Relaxed structures from a DFT study of a regular Al-O bond near the interface of Al2O3 on 4H-SiC(0001)

They can include metastable forms and reference structures, such as a clean host or a free molecule. Learned potentials proposed many of the starting structures, and made any amorphous part.

A reaction's end (Al50C75H6O81Si75), relaxed in r2SCAN:
287
Lattice="11.0974 0 0 -0.4268 11.0892 0 0.2194 0.2714 24.2736" pbc="T T T"
C 8.169 0.787 0.12
C 10.317 3.07 0.223
C 7.305 3.736 0.213
C 4.272 4.428 0.174
C 6.475 6.646 0.223
C 0.429 8.197 0.204
C 5.576 9.618 0.176
C 0.049 0.082 0.29
C 5.165 1.508 0.311
C 3.421 7.503 0.277
C 8.668 8.905 0.261
C 2.579 10.467 0.28
C 2.204 2.326 0.374
C 1.283 5.226 0.374
C 9.45 5.97 0.425
Si 6.476 0.256 0.799
Si 8.597 2.511 0.79
Si 5.598 3.261 0.84
Si 4.73 6.179 0.764
Si 6.882 8.391 0.788
Si 0.449 1.831 0.883
Si 7.721 5.44 0.901
Si 1.694 7.007 0.863
Si 3.914 9.198 0.898
Si 0.864 9.887 0.879
Si 8.991 10.674 0.853
Si 3.482 1.063 0.978
Si 2.628 4.046 0.999
Si 9.905 7.69 0.986
Si 10.696 4.731 1.051
C 6.461 0.291 2.721
C 8.592 2.516 2.725
C 5.594 3.263 2.748
C 4.727 6.219 2.704
C 6.898 8.432 2.711
C 3.464 1.053 2.823
C 0.483 1.798 2.778
C 2.609 4.019 2.845
C 7.724 5.465 2.787
C 1.742 6.961 2.772
C 9.873 7.7 2.841
C 3.882 9.198 2.773
C 0.906 9.919 2.773
C 9.015 10.662 2.753
C 10.71 4.735 2.882
Si 1.748 0.553 3.415
Si 9.861 1.298 3.393
Si 6.885 2.023 3.363
Si 3.905 2.784 3.433
Si 8.988 4.229 3.432
Si 6.01 4.991 3.386
Si 3.038 5.754 3.413
Si 8.152 7.199 3.405
Si 5.178 7.942 3.355
Si 2.179 8.686 3.408
Si 10.291 9.435 3.416
Si 7.309 10.157 3.374
Si 4.336 10.905 3.409
Si 0.902 3.506 3.46
Si 0.053 6.473 3.46
C 1.753 0.554 5.304
C 9.863 1.3 5.294
C 6.877 2.029 5.274
C 3.895 2.777 5.316
C 0.905 3.508 5.336
C 9.001 4.244 5.319
C 6.015 4.995 5.286
C 3.038 5.741 5.307
C 0.052 6.47 5.337
C 8.152 7.208 5.299
C 5.171 7.947 5.267
C 2.183 8.685 5.303
C 10.293 9.436 5.304
C 7.304 10.161 5.276
C 4.321 10.905 5.296
Si 6.455 0.304 5.911
Si 3.464 1.047 5.923
Si 0.474 1.782 5.937
Si 8.575 2.522 5.929
Si 5.607 3.27 5.919
Si 2.615 4.012 5.939
Si 10.714 4.741 5.948
Si 7.722 5.485 5.926
Si 4.746 6.229 5.922
Si 1.759 6.963 5.946
Si 9.86 7.708 5.929
Si 6.872 8.441 5.916
Si 3.895 9.178 5.918
Si 0.904 9.916 5.929
Si 9.007 10.663 5.918
C 6.446 0.303 7.798
C 3.463 1.049 7.805
C 0.478 1.782 7.821
C 8.571 2.526 7.82
C 5.609 3.276 7.807
C 2.613 4.01 7.826
C 10.715 4.741 7.832
C 7.732 5.493 7.809
C 4.747 6.23 7.811
C 1.758 6.955 7.832
C 9.862 7.711 7.807
C 6.868 8.444 7.806
C 3.89 9.182 7.814
C 0.907 9.91 7.813
C 9.005 10.665 7.803
Si 8.14 0.796 8.439
Si 5.176 1.546 8.422
Si 2.191 2.282 8.445
Si 10.284 3.009 8.445
Si 4.326 4.504 8.442
Si 8.574 8.938 8.438
Si 2.61 10.418 8.447
Si 10.722 11.138 8.435
Si 7.309 3.784 8.46
Si 1.325 5.229 8.469
Si 9.436 5.991 8.452
Si 6.455 6.718 8.456
Si 3.467 7.458 8.452
Si 0.472 8.184 8.452
Si 5.596 9.672 8.46
C 8.121 0.791 10.337
C 5.174 1.559 10.293
C 10.273 2.996 10.332
C 4.324 4.499 10.339
C 9.45 6.008 10.326
C 6.459 6.719 10.34
C 3.46 7.457 10.346
C 0.481 8.172 10.346
C 8.568 8.944 10.315
C 10.727 11.123 10.319
C 2.199 2.288 10.351
C 7.316 3.806 10.379
C 1.319 5.213 10.384
C 5.586 9.673 10.372
C 2.609 10.429 10.35
Si 3.485 1.068 10.949
Si 0.48 1.766 10.908
Si 8.554 2.512 10.899
Si 5.613 3.273 10.928
Si 4.76 6.231 10.948
Si 8.998 10.659 10.906
Si 6.408 0.314 10.979
Si 2.622 4.009 10.95
Si 10.674 4.735 10.972
Si 7.771 5.557 11.041
Si 1.76 6.934 10.961
Si 9.853 7.731 10.958
Si 6.869 8.436 11.004
Si 3.879 9.179 10.959
Si 0.908 9.891 10.953
H 0.531 1.71 12.379
H 4.728 6.204 12.441
O 9.077 10.72 12.542
O 6.201 0.406 12.622
O 3.621 1.15 12.622
O 8.433 2.445 12.563
O 5.588 3.177 12.598
O 2.775 4.011 12.633
O 10.513 4.672 12.561
O 1.882 6.902 12.617
O 9.742 7.908 12.612
O 6.9 8.318 12.605
O 3.763 9.277 12.616
O 0.905 9.697 12.6
O 7.949 5.743 12.666
Al 4.262 10.869 13.511
Al 3.996 2.873 13.556
Al 8.087 7.424 13.557
Al 6.877 2.284 13.714
Al 9.326 3.977 13.687
Al 2.086 8.518 13.653
Al 10.165 9.427 13.693
Al 9.566 0.991 13.772
Al 2.586 5.406 13.941
H -0.078 6.294 13.984
O 10.353 2.546 14.11
H 0.152 6.883 14.383
O 10.465 11.086 14.438
O 7.962 0.992 14.603
O 5.09 1.853 14.612
O 7.677 3.711 14.575
O 8.7 8.89 14.621
O 2.756 10.141 14.611
O 3.955 4.366 14.73
O 2.898 7.073 14.729
O 0.527 8.835 14.791
O 2.031 1.63 14.876
Al 1.087 10.992 14.877
O 1.298 4.506 14.953
Al 0.715 2.764 15.057
O 5.191 10.412 15.136
O 9.74 4.981 15.156
O 7.685 6.775 15.247
Al 7.926 5.068 15.742
Al 6.693 11.161 15.794
Al 0.156 5.476 15.929
Al 3.854 9.598 16.073
Al 8.164 8.364 16.232
Al 4.728 1.373 16.259
Al 4.44 4.392 16.422
Al 2.849 7.158 16.489
O 10.961 2.37 16.628
O 0.982 6.882 16.627
Al 0.395 8.622 16.631
O 0.598 10.668 16.639
O 6.227 4.368 16.754
O 4.547 7.984 16.822
O 6.393 1.378 16.884
O 2.332 8.876 16.866
O 7.385 10.006 16.915
O 3.497 11.101 17.036
O 4.046 2.774 17.136
O 9.719 8.462 17.151
O 3.252 5.528 17.263
O 8.826 5.039 17.368
Al 0.243 0.939 17.57
O 0.334 4.705 17.611
Al 6.854 2.936 17.691
Al 10.026 3.571 17.717
O 7.293 7.444 17.719
Al 1.942 10.45 17.86
O 8.533 2.589 18.058
Al 5.631 7.77 18.211
O 1.859 1.107 18.375
Al 1.857 5.18 18.397
Al 8.626 6.461 18.381
Al 3.279 2.133 18.592
O 0.586 9.052 18.624
O 9.674 11.212 18.558
Al 7.124 10.302 18.693
O 5.542 9.475 18.889
Al 9.902 9.068 18.981
O 10.625 2.622 19.22
O 2.369 3.571 19.2
Al 9.155 1.457 19.392
O 6.168 3.452 19.355
O 9.817 7.231 19.424
O 2.69 10.01 19.368
O 4.603 1.191 19.474
O 5.356 6.45 19.516
O 7.368 0.806 19.554
O 8.189 9.291 19.62
O 1.689 6.437 19.678
Al 4.309 10.472 19.67
O 8.12 5.516 19.801
Al 1.785 8.415 19.834
Al 6.465 5.106 19.953
Al 1.001 2.844 20.105
Al 5.924 2.041 20.454
O 3.388 8.129 20.599
Al 9.432 6.286 20.933
O 1.515 1.371 21.032
O 10.211 9.696 20.954
Al 4.426 6.889 21.062
O 9.619 1.162 21.197
O 0.672 4.181 21.186
Al 1.504 5.811 21.424
Al 8.52 9.184 21.415
O 4.52 10.329 21.434
Al 11.156 0.263 21.485
O 1.372 9.082 21.521
O 4.423 2.557 21.6
O 3.419 5.469 21.601
O 11.023 6.844 21.736
O 8.287 7.397 21.729
O 7.205 2.337 21.792
O 6.432 5.139 21.792
O 5.732 7.878 21.85
O 9.248 4.688 22.024
Al 3.03 9.334 22.035
O 7.272 10.36 21.969
Al 2.979 1.444 22.12
Al 8.264 0.943 22.379
Al 7.655 3.954 22.522
Al -0.004 8.523 22.526
Al 5.757 9.597 22.485
Al 3.94 4.065 22.614
Al 6.882 6.782 22.571
Al 10.844 4.198 22.736
O 2.755 10.962 23.028
O 0.392 0.367 23.139
O 3.523 8.042 23.121
O 9.37 9.157 23.121
O 2.601 2.82 23.172
O 1.227 5.253 23.218
H 5.359 1.771 23.491
H 9.723 6.289 23.611

A reaction's end (Al50C75H6O81Si75), relaxed in r2SCAN:
287
Lattice="11.0974 0 0 -0.4268 11.0892 0 0.2194 0.2714 24.2736" pbc="T T T"
C 8.167 0.79 0.118
C 10.313 3.071 0.218
C 7.301 3.739 0.216
C 4.27 4.434 0.18
C 6.478 6.648 0.221
C 0.425 8.203 0.199
C 5.578 9.622 0.178
C 0.046 0.084 0.294
C 5.161 1.51 0.318
C 3.421 7.508 0.282
C 8.664 8.905 0.261
C 2.58 10.47 0.284
C 2.203 2.329 0.385
C 1.279 5.225 0.362
C 9.447 5.972 0.425
Si 6.474 0.259 0.8
Si 8.594 2.512 0.79
Si 5.595 3.264 0.842
Si 4.73 6.184 0.763
Si 6.88 8.393 0.791
Si 0.444 1.833 0.883
Si 7.719 5.442 0.903
Si 1.689 7.009 0.854
Si 3.913 9.202 0.9
Si 0.862 9.889 0.879
Si 8.987 10.675 0.853
Si 3.479 1.064 0.987
Si 2.624 4.05 1.002
Si 10.692 4.732 1.044
Si 9.903 7.692 0.981
C 6.454 0.292 2.727
C 8.584 2.515 2.73
C 4.721 6.22 2.708
C 6.89 8.432 2.717
C 3.457 1.052 2.833
C 0.474 1.797 2.782
C 5.586 3.262 2.754
C 2.601 4.019 2.85
C 7.717 5.464 2.793
C 1.733 6.959 2.771
C 9.866 7.699 2.842
C 3.876 9.199 2.779
C 0.898 9.918 2.778
C 9.006 10.661 2.758
C 10.702 4.734 2.881
Si 1.738 0.552 3.419
Si 9.851 1.296 3.398
Si 6.877 2.023 3.369
Si 3.895 2.784 3.438
Si 8.981 4.227 3.435
Si 6.001 4.99 3.389
Si 3.03 5.754 3.413
Si 8.144 7.198 3.407
Si 5.17 7.942 3.36
Si 2.171 8.683 3.409
Si 10.282 9.433 3.417
Si 7.3 10.156 3.378
Si 4.329 10.904 3.415
Si 0.893 3.505 3.462
Si 0.044 6.47 3.46
C 1.738 0.551 5.312
C 9.849 1.296 5.306
C 6.864 2.028 5.286
C 3.88 2.774 5.324
C 0.892 3.503 5.342
C 8.988 4.239 5.328
C 5.999 4.992 5.291
C 3.025 5.737 5.309
C 0.038 6.463 5.343
C 8.137 7.205 5.305
C 5.159 7.944 5.276
C 2.17 8.679 5.308
C 10.278 9.431 5.311
C 7.291 10.159 5.284
C 4.31 10.902 5.306
Si 6.443 0.302 5.921
Si 3.45 1.042 5.929
Si 0.458 1.779 5.947
Si 8.561 2.518 5.944
Si 5.591 3.267 5.926
Si 2.599 4.011 5.945
Si 7.705 5.481 5.928
Si 4.73 6.226 5.927
Si 1.747 6.955 5.949
Si 9.846 7.702 5.93
Si 6.859 8.44 5.921
Si 3.881 9.174 5.924
Si 0.89 9.912 5.93
Si 8.992 10.658 5.926
Si 10.701 4.733 5.954
C 6.432 0.302 7.812
C 3.446 1.041 7.812
C 0.458 1.776 7.837
C 8.554 2.522 7.846
C 5.585 3.272 7.813
C 2.591 4.009 7.835
C 10.696 4.728 7.843
C 7.705 5.488 7.813
C 4.724 6.226 7.819
C 1.744 6.941 7.839
C 9.844 7.697 7.816
C 6.851 8.445 7.818
C 3.872 9.175 7.823
C 0.89 9.902 7.814
C 8.988 10.656 7.819
Si 5.156 1.544 8.433
Si 2.177 2.278 8.447
Si 9.411 5.967 8.443
Si 0.465 8.173 8.438
Si 8.559 8.929 8.444
Si 10.707 11.127 8.443
Si 8.126 0.79 8.463
Si 10.267 3.002 8.476
Si 7.277 3.781 8.474
Si 4.303 4.498 8.455
Si 1.298 5.22 8.491
Si 6.428 6.719 8.454
Si 3.447 7.453 8.465
Si 5.572 9.675 8.469
Si 2.589 10.408 8.455
C 5.151 1.553 10.301
C 2.187 2.284 10.338
C 9.412 5.971 10.319
C 6.419 6.733 10.334
C 0.47 8.148 10.328
C 8.56 8.924 10.347
C 10.712 11.102 10.326
C 8.113 0.78 10.373
C 10.256 2.981 10.386
C 7.271 3.809 10.388
C 4.293 4.497 10.351
C 1.276 5.2 10.424
C 3.433 7.455 10.369
C 5.558 9.681 10.383
C 2.578 10.412 10.361
Si 9.851 7.682 10.843
Si 3.459 1.057 10.941
Si 0.489 1.74 10.918
Si 8.516 2.523 10.924
Si 8.998 10.645 10.939
Si 6.387 0.321 10.992
Si 5.565 3.266 10.979
Si 2.597 3.998 10.974
Si 10.624 4.716 11.036
Si 7.711 5.567 11.037
Si 4.73 6.225 10.955
Si 1.744 6.918 10.989
Si 6.832 8.445 10.998
Si 3.852 9.181 10.992
Si 0.882 9.863 10.965
H 0.649 1.629 12.366
H 4.703 6.202 12.451
O 6.195 0.447 12.638
O 3.563 1.112 12.604
O 8.333 2.522 12.57
O 5.509 3.146 12.634
O 2.723 4.009 12.644
O 10.346 4.745 12.639
O 7.813 5.854 12.643
O 9.873 7.693 12.602
O 6.855 8.41 12.605
O 3.733 9.295 12.65
O 0.853 9.595 12.604
O 9.12 10.623 12.574
O 1.843 6.892 12.655
H 10.309 6.876 12.946
Al 7.873 7.412 13.601
Al 4.241 10.929 13.551
Al 6.809 2.257 13.655
Al 3.715 2.751 13.691
Al 2.092 8.522 13.707
Al 9.633 0.813 13.839
Al 9.324 3.764 13.764
Al 10.335 9.332 13.798
O 10.436 2.354 13.882
Al 2.647 5.468 13.934
O 10.591 10.991 14.469
O 7.997 0.975 14.585
O 4.993 1.735 14.61
O 7.655 3.749 14.596
O 8.754 8.777 14.568
O 2.729 10.273 14.628
O 2.095 1.93 14.707
O 3.953 4.341 14.741
O 2.998 7.132 14.737
O 0.583 8.62 14.826
O 1.353 4.708 14.909
Al 1.607 0.186 14.968
Al 0.601 2.991 14.998
O 5.233 10.352 15.105
H 10.284 6.672 15.2
O 7.464 6.775 15.222
O 10.123 4.195 15.388
Al 7.506 5.094 15.774
Al 6.708 11.139 15.766
Al 0.131 5.602 15.901
Al 3.894 9.606 16.069
Al 8.215 8.362 16.233
Al 4.775 1.37 16.312
Al 4.367 4.361 16.442
O 11.083 2.257 16.541
Al 2.979 7.165 16.514
O 0.712 10.798 16.648
Al 0.483 8.525 16.66
O 6.456 1.393 16.848
O 6.156 4.331 16.767
O 2.383 8.894 16.823
O 1.198 6.798 16.878
O 4.614 8.012 16.855
O 7.438 10.001 16.871
O 8.703 5.157 17.121
O 9.779 8.476 17.126
O 3.594 11.08 17.061
O 4.057 2.748 17.151
Al 9.959 3.625 17.16
O 3.328 5.533 17.291
O 0.21 4.723 17.612
Al 0.315 1.03 17.733
Al 6.912 2.909 17.726
O 7.35 7.476 17.706
Al 2.001 10.463 17.858
O 8.638 2.671 17.969
Al 5.703 7.818 18.239
Al 1.739 5.352 18.27
Al 8.698 6.46 18.305
O 1.986 1.089 18.446
O 9.668 11.112 18.51
Al 3.31 2.202 18.647
O 0.633 9.076 18.597
Al 7.213 10.335 18.664
Al 9.93 9.128 18.937
O 5.617 9.526 18.891
O 10.816 2.325 19.113
O 2.363 3.64 19.159
Al 9.234 1.464 19.327
O 2.76 9.98 19.349
O 6.221 3.474 19.355
O 9.854 7.252 19.38
O 7.46 0.867 19.46
O 4.663 1.223 19.486
O 5.427 6.483 19.521
O 8.214 9.284 19.614
O 8.203 5.484 19.715
O 1.679 6.482 19.685
Al 4.358 10.498 19.661
Al 1.817 8.419 19.828
Al 6.538 5.138 19.935
Al 1.036 2.868 20.064
Al 5.92 2.1 20.485
O 3.415 8.122 20.612
Al 9.463 6.297 20.884
O 10.232 9.728 20.972
O 1.545 1.405 21.062
Al 4.456 6.884 21.055
O 9.628 1.2 21.185
O 0.637 4.188 21.151
Al 1.501 5.815 21.396
Al 8.537 9.192 21.396
O 4.535 10.344 21.433
Al 11.171 0.312 21.479
O 1.394 9.089 21.51
O 4.426 2.59 21.604
O 3.429 5.478 21.597
O 11.026 6.855 21.733
O 8.3 7.394 21.682
O 7.203 2.344 21.8
O 6.479 5.16 21.767
O 5.747 7.887 21.863
O 7.283 10.375 21.948
O 9.248 4.697 22.019
Al 3.051 9.335 22.025
Al 2.994 1.451 22.133
Al 8.28 0.953 22.365
Al 7.668 3.965 22.524
Al 0 8.549 22.504
Al 5.771 9.609 22.481
Al 3.926 4.083 22.621
Al 6.913 6.797 22.564
Al 10.841 4.196 22.718
O 2.768 10.967 23.036
O 0.376 0.351 23.143
O 3.531 8.056 23.132
O 9.354 9.141 23.12
O 2.613 2.823 23.187
O 1.231 5.24 23.203
H 5.354 1.773 23.498
H 9.719 6.291 23.61

A reaction's end (Al50C75H6O81Si75), relaxed in HSE06:
287
Lattice="11.0974 0 0 -0.4268 11.0892 0 0.2194 0.2714 24.2736" pbc="T T T"
C 8.168 0.792 0.126
C 10.316 3.077 0.23
C 7.304 3.741 0.221
C 4.272 4.433 0.184
C 6.475 6.651 0.232
C 0.427 8.203 0.21
C 5.577 9.622 0.187
C 0.047 0.086 0.29
C 5.165 1.514 0.322
C 3.421 7.512 0.281
C 8.669 8.908 0.258
C 2.579 10.475 0.272
C 2.205 2.332 0.374
C 1.281 5.231 0.369
C 9.451 5.974 0.432
Si 6.475 0.261 0.808
Si 8.597 2.516 0.798
Si 4.729 6.187 0.774
Si 6.885 8.396 0.797
Si 0.45 1.836 0.887
Si 5.598 3.266 0.852
Si 7.722 5.444 0.909
Si 1.694 7.011 0.869
Si 3.911 9.206 0.907
Si 0.865 9.895 0.885
Si 8.992 10.677 0.859
Si 3.48 1.068 0.988
Si 2.626 4.051 1.005
Si 9.905 7.696 0.993
Si 10.697 4.736 1.059
C 6.461 0.296 2.727
C 8.592 2.52 2.729
C 4.728 6.224 2.71
C 6.899 8.437 2.716
C 3.464 1.057 2.831
C 0.483 1.802 2.781
C 5.595 3.268 2.755
C 7.725 5.47 2.793
C 1.742 6.966 2.776
C 9.874 7.705 2.846
C 3.882 9.205 2.78
C 0.907 9.924 2.777
C 9.015 10.667 2.757
C 2.609 4.024 2.851
C 10.71 4.74 2.889
Si 1.748 0.557 3.419
Si 9.861 1.302 3.395
Si 6.885 2.027 3.367
Si 3.904 2.789 3.437
Si 8.989 4.234 3.435
Si 6.01 4.996 3.39
Si 3.038 5.759 3.417
Si 8.152 7.203 3.409
Si 5.178 7.948 3.358
Si 2.179 8.69 3.412
Si 10.292 9.44 3.418
Si 7.309 10.161 3.377
Si 4.337 10.911 3.414
Si 0.903 3.51 3.463
Si 0.053 6.478 3.463
C 1.753 0.558 5.306
C 9.864 1.304 5.295
C 6.877 2.034 5.275
C 3.896 2.782 5.318
C 0.906 3.512 5.337
C 9.001 4.248 5.32
C 6.015 5 5.287
C 3.038 5.746 5.308
C 0.052 6.474 5.338
C 8.152 7.213 5.3
C 5.172 7.952 5.267
C 2.183 8.689 5.304
C 10.293 9.441 5.304
C 7.305 10.165 5.276
C 4.322 10.911 5.298
Si 6.456 0.308 5.91
Si 3.464 1.052 5.923
Si 0.474 1.786 5.937
Si 8.575 2.526 5.928
Si 5.608 3.275 5.918
Si 2.615 4.017 5.939
Si 10.715 4.745 5.947
Si 7.723 5.49 5.924
Si 4.746 6.234 5.921
Si 1.759 6.967 5.946
Si 9.861 7.713 5.927
Si 6.872 8.446 5.914
Si 3.895 9.183 5.918
Si 0.905 9.921 5.929
Si 9.007 10.668 5.916
C 6.447 0.308 7.795
C 3.464 1.054 7.803
C 0.479 1.786 7.819
C 8.572 2.53 7.817
C 5.611 3.28 7.804
C 2.613 4.015 7.824
C 10.716 4.746 7.829
C 7.733 5.498 7.805
C 4.747 6.235 7.808
C 1.758 6.959 7.83
C 9.862 7.715 7.803
C 6.868 8.449 7.801
C 3.89 9.187 7.811
C 0.908 9.914 7.81
C 9.006 10.669 7.8
Si 8.141 0.8 8.435
Si 5.176 1.551 8.417
Si 2.193 2.287 8.442
Si 10.284 3.013 8.439
Si 4.327 4.508 8.436
Si 9.437 5.996 8.446
Si 6.456 6.724 8.448
Si 3.467 7.463 8.447
Si 0.472 8.189 8.447
Si 8.574 8.942 8.432
Si 2.61 10.423 8.444
Si 10.723 11.141 8.43
Si 7.311 3.789 8.456
Si 1.325 5.234 8.468
Si 5.596 9.677 8.455
C 8.121 0.794 10.331
C 5.176 1.564 10.286
C 2.2 2.293 10.347
C 10.273 2.998 10.32
C 4.327 4.503 10.33
C 9.451 6.012 10.318
C 6.459 6.724 10.327
C 3.46 7.462 10.338
C 0.481 8.176 10.338
C 8.568 8.949 10.306
C 2.608 10.435 10.346
C 10.729 11.126 10.312
C 7.32 3.812 10.372
C 1.318 5.216 10.382
C 5.586 9.677 10.364
Si 3.487 1.075 10.943
Si 0.479 1.77 10.895
Si 8.556 2.516 10.892
Si 5.618 3.277 10.915
Si 2.627 4.015 10.943
Si 4.762 6.237 10.934
Si 9.853 7.736 10.948
Si 3.879 9.185 10.949
Si 0.908 9.892 10.947
Si 9 10.663 10.896
Si 6.406 0.317 10.971
Si 10.669 4.735 10.963
Si 7.771 5.566 11.031
Si 1.761 6.941 10.954
Si 6.87 8.438 10.993
H 0.523 1.717 12.367
H 4.734 6.211 12.424
O 10.497 4.66 12.549
O 9.082 10.719 12.53
O 6.196 0.407 12.611
O 3.627 1.162 12.616
O 8.439 2.442 12.554
O 5.602 3.179 12.586
O 2.791 4.019 12.625
O 7.937 5.762 12.649
O 1.885 6.913 12.606
O 9.741 7.91 12.6
O 6.902 8.322 12.592
O 3.763 9.286 12.603
O 0.903 9.692 12.592
Al 4.023 2.885 13.538
Al 8.084 7.422 13.543
Al 4.257 10.872 13.498
Al 2.083 8.514 13.642
Al 6.886 2.283 13.705
Al 9.34 3.952 13.686
Al 10.162 9.418 13.682
Al 9.565 0.976 13.766
Al 2.589 5.391 13.945
H -0.075 6.276 13.983
O 10.359 2.524 14.108
H 0.165 6.868 14.376
O 10.455 11.066 14.437
O 7.959 0.987 14.594
O 5.098 1.866 14.606
O 7.69 3.71 14.562
O 8.699 8.879 14.612
O 2.753 10.127 14.603
O 3.959 4.358 14.727
O 2.895 7.058 14.722
O 0.528 8.832 14.784
O 2.012 1.595 14.892
Al 1.074 10.963 14.881
O 1.303 4.483 14.95
Al 0.714 2.74 15.064
O 5.174 10.432 15.138
O 9.755 4.956 15.156
O 7.703 6.766 15.241
Al 7.948 5.062 15.731
Al 6.69 11.162 15.79
Al 0.168 5.455 15.93
Al 3.841 9.596 16.067
Al 4.731 1.358 16.246
Al 8.171 8.356 16.224
Al 4.441 4.372 16.419
Al 2.846 7.148 16.48
O 10.96 2.359 16.637
O 0.981 6.871 16.617
Al 0.396 8.611 16.625
O 0.588 10.648 16.646
O 6.226 4.348 16.752
O 4.538 7.987 16.822
O 6.394 1.373 16.88
O 2.323 8.865 16.856
O 7.382 10.002 16.905
O 3.489 11.095 17.034
O 4.045 2.756 17.134
O 9.722 8.453 17.15
O 3.253 5.517 17.258
O 8.834 5.04 17.363
Al 0.244 0.926 17.575
O 0.342 4.694 17.61
Al 6.853 2.928 17.696
Al 10.03 3.563 17.72
O 7.293 7.444 17.711
Al 1.938 10.432 17.861
O 8.534 2.592 18.065
Al 5.632 7.773 18.206
O 1.857 1.084 18.383
Al 1.863 5.165 18.399
Al 8.623 6.459 18.377
Al 3.275 2.111 18.586
O 0.587 9.04 18.633
O 9.671 11.21 18.558
Al 7.132 10.3 18.687
O 5.549 9.473 18.891
Al 9.902 9.056 18.978
O 10.626 2.618 19.228
O 2.365 3.551 19.199
Al 9.155 1.451 19.393
O 6.168 3.452 19.361
O 9.81 7.229 19.423
O 2.703 9.982 19.357
O 7.373 0.803 19.548
O 4.601 1.183 19.485
O 5.358 6.451 19.517
O 8.197 9.296 19.622
O 1.694 6.421 19.68
Al 4.313 10.462 19.676
O 8.119 5.519 19.798
Al 1.784 8.408 19.846
Al 6.467 5.108 19.957
Al 0.999 2.839 20.116
Al 5.916 2.046 20.46
O 3.375 8.113 20.622
Al 9.426 6.291 20.935
O 1.511 1.371 21.05
O 10.211 9.691 20.976
Al 4.429 6.881 21.064
O 9.613 1.153 21.202
O 0.674 4.176 21.201
Al 1.504 5.805 21.426
Al 8.518 9.187 21.421
O 4.511 10.316 21.44
Al 11.15 0.262 21.5
O 1.372 9.084 21.528
O 4.417 2.553 21.612
O 3.422 5.465 21.611
O 11.023 6.843 21.735
O 8.283 7.401 21.73
O 7.202 2.337 21.794
O 6.435 5.14 21.794
O 5.728 7.869 21.858
O 9.244 4.695 22.028
Al 3.028 9.326 22.047
O 7.263 10.356 21.974
Al 2.977 1.444 22.136
Al 8.256 0.94 22.383
Al 7.655 3.955 22.528
Al -0.011 8.529 22.529
Al 5.748 9.588 22.496
Al 3.942 4.063 22.627
Al 6.884 6.781 22.578
Al 10.838 4.218 22.746
O 2.759 10.963 23.046
O 3.538 8.06 23.145
O 9.357 9.15 23.137
O 0.384 0.354 23.151
O 2.609 2.816 23.193
O 1.225 5.264 23.23
H 5.358 1.781 23.503
H 9.722 6.292 23.618
